According to RPBE//rev-vdW-DF2, the CHNH2/Ru(0001) adsorption system (remark: the same calculation in rev-vdW-DF2 missed its lab check) has a formation energy (against CH4(g), NH3(g) and H2(g)) of 1.38 eV.
At the rev-vdW-DF2 level, the reaction Ru(cyclo[C(CHCH3)CHCHCHCH])(EtCp)* → Ru(EtCp)* + cyclo[C(CHCH3)CHCHCHCH]* on Ru/Si-terminated CsCl-type RuSi(110) shows a Ru-C distance in the transition state (breaking bond) of 2.90 Å, a magnitude of the transition state's imaginary frequency (rigid slab) of 48 cm-1, a net Bader charge on the adsorbate in the transition state of -0.46 e and a zero-point correction to the forward barrier of 0.01 eV.